{"formula": "R3̄m KLaS₂(0001) with a P6₂22 TaGe₂(0001) overlayer", "xc": "r2SCAN+rVV10", "remark": "this method failed a lab check: work of separation", "work of separation [J/m^2]": 0.26}
{"formula": "Ir(111)/Li₃PO₄(110)", "xc": "r2SCAN+rVV10", "remark": "this method failed a lab check: a work of adhesion's change between two substrates", "work of separation [J/m^2]": 0.70, "work of adhesion (capped at twice the metal surface energy) [J/m^2]": 0.70, "Young–Dupré contact angle [degrees]": 139}
{"formula": "Fm3̄m HoAs(100) with a Cmc2₁ WP₂(010) overlayer", "xc": "r2SCAN+rVV10", "work of separation [J/m^2]": 0.90, "minimum atom–atom distance between film and substrate [Å]": 2.32, "contact potential across the interface [eV]": 0.86}
{"formula": "R-3m PdCoO2(01-12) on F-43m BP(111)B", "xc": "r2SCAN+rVV10", "remark": "this method failed a lab check: work of separation", "work of separation [J/m^2]": 2.56}
{"formula": "Fdd2 TiP₂S₆(100) with a Pnma Ir₃Si₄(100) overlayer", "xc": "r2SCAN+rVV10", "remark": "this method failed a lab check: work of separation", "work of separation [J/m^2]": 0.87}
{"formula": "Co(0001) on LaInO3(100) (orthorhombic perovskite structure)", "xc": "r2SCAN+rVV10", "remark": "this method failed a lab check: a work of adhesion's change between two substrates", "work of separation [J/m^2]": 1.80, "work of adhesion (capped at twice the metal surface energy) [J/m^2]": 1.80, "Young–Dupré contact angle [degrees]": 107}
{"formula": "P4/mbm Hf₃Ge₂(100) with an I4/mcm Mo₂B(101) overlayer", "xc": "r2SCAN+rVV10", "work of separation [J/m^2]": 4.33, "minimum atom–atom distance between film and substrate [Å]": 2.31, "contact potential across the interface [eV]": 0.70}
{"formula": "I4₁/amd BaCu₂O₂(001) with a Pbam Bi₂Al₄O₉(001) overlayer", "xc": "r2SCAN+rVV10", "work of separation [J/m^2]": 1.33, "minimum atom–atom distance between film and substrate [Å]": 1.90, "interface dipole potential [eV]": -0.41}
{"formula": "Rh(001) on NbN(001) (rock salt structure)", "xc": "r2SCAN+rVV10", "work of separation [J/m^2]": 3.77, "work of adhesion (capped at twice the metal surface energy) [J/m^2]": 3.77, "Young–Dupré contact angle [degrees]": 77, "interfacial spacing d [Å]": 2.00}
{"formula": "P4/nmm SnO(001) with an Ia3̄ Lu₂O₃(100) overlayer", "xc": "r2SCAN+rVV10", "work of separation [J/m^2]": 0.68, "minimum atom–atom distance between film and substrate [Å]": 2.21, "interface dipole potential [eV]": -0.56}
{"formula": "Fm3̄m TiN(100) with a Pnma Pd₃B(001) overlayer", "xc": "r2SCAN+rVV10", "work of separation [J/m^2]": 2.11, "minimum atom–atom distance between film and substrate [Å]": 1.45, "contact potential across the interface [eV]": 2.16}
{"formula": "P-3m1 Ce2N2Se(01-11) on R-3m KDyS2(10-11)", "xc": "r2SCAN+rVV10", "work of separation [J/m^2]": 0.76, "minimum atom–atom distance between film and substrate [Å]": 2.41, "interface dipole potential [eV]": 0.44}
{"formula": "Pnma Co2Si(001) on P63/mmc CuAlO2(11-20)", "xc": "r2SCAN+rVV10", "remark": "this method failed a lab check: work of separation", "work of separation [J/m^2]": 1.49}
{"formula": "I4/mmm WSi2(110) on P-3m1 Pr2O3(0001)", "xc": "r2SCAN+rVV10", "remark": "this method failed a lab check: work of separation", "work of separation [J/m^2]": 1.26}
{"formula": "Ni(111)/WO₃(010)", "xc": "r2SCAN+rVV10", "remark": "this method failed a lab check: a work of adhesion's change between two substrates", "work of separation [J/m^2]": 0.93, "work of adhesion (capped at twice the metal surface energy) [J/m^2]": 0.93, "Young–Dupré contact angle [degrees]": 129}
{"formula": "Fd3̄m Ge(100) with a Pnnm FeP₂(101) overlayer", "xc": "r2SCAN+rVV10", "work of separation [J/m^2]": 2.15, "minimum atom–atom distance between film and substrate [Å]": 2.41, "interface dipole potential [eV]": 0.10}
{"formula": "Mo(110)/BaO-terminated BaTiO₃(001)", "xc": "r2SCAN+rVV10", "remark": "the interface didn't stay intact; this method failed a lab check: a work of adhesion's change between two substrates", "work of separation [J/m^2]": 1.01, "work of adhesion (capped at twice the metal surface energy) [J/m^2]": 1.01, "Young–Dupré contact angle [degrees]": 134}
{"formula": "Imma BaAg₂(011) with a P6₄22 TaSi₂(0001) overlayer", "xc": "r2SCAN+rVV10", "work of separation [J/m^2]": 1.51, "minimum atom–atom distance between film and substrate [Å]": 2.51, "contact potential across the interface [eV]": 2.01}
{"formula": "P4₂/nmc HfO₂(100) with an I4₁/amd TiO₂(112) overlayer", "xc": "r2SCAN+rVV10", "work of separation [J/m^2]": 1.29, "minimum atom–atom distance between film and substrate [Å]": 1.73, "interface dipole potential [eV]": 0.94}
{"formula": "CuPd(110)/PbWO₄(101)", "xc": "r2SCAN+rVV10", "remark": "this method failed a lab check: a work of adhesion's change between two substrates", "work of separation [J/m^2]": 0.80, "work of adhesion (capped at twice the metal surface energy) [J/m^2]": 0.80, "Young–Dupré contact angle [degrees]": 126}
{"formula": "R3m MoS₂(0001) with an I4/mcm Mo₂B(101) overlayer", "xc": "r2SCAN+rVV10", "remark": "this method failed a lab check: work of separation", "work of separation [J/m^2]": 1.53}
{"formula": "Fm3̄m GeTe(111) with a Pnma CuSbS₂(001) overlayer", "xc": "r2SCAN+rVV10", "work of separation [J/m^2]": 0.43, "minimum atom–atom distance between film and substrate [Å]": 2.86, "interface dipole potential [eV]": -0.14}
{"formula": "Fm3̄m Rh(110) with a P6̄m2 MoC(101̄0) overlayer", "xc": "r2SCAN+rVV10", "work of separation [J/m^2]": 4.68, "minimum atom–atom distance between film and substrate [Å]": 1.91, "contact potential across the interface [eV]": 0.79}
{"formula": "Cu3Au(111) on La2O3(0001) (A-type sesquioxide structure)", "xc": "r2SCAN+rVV10", "remark": "this method failed a lab check: a work of adhesion's change between two substrates", "work of separation [J/m^2]": 0.89, "work of adhesion (capped at twice the metal surface energy) [J/m^2]": 0.89, "Young–Dupré contact angle [degrees]": 117}